orthorhombic ordered Cd0.25Hg0.75I0.75Br1.25 in Pmm2, Hg_{i}^{0}, supercell of 24 atoms
functional: PBE+D3(BJ)
calculated widest gap near the Fermi level: 1.167 eV
calculated gap between filled and empty levels: 1.167 eV

tetragonal PbAl in P4/mmm
functional: EAM (force field)
volume: 25 Å³ per atom